{"compound": "Cu1 Ir1 Si2", "space_group": "C2/m, monoclinic", "method": "r²SCAN", "ΔEf [eV per atom]": -0.39}